Computed values

pyrite-type MgSe₂ (Pa3̄, no. 205) by PBEsol => volume 22.1 Å³ per atom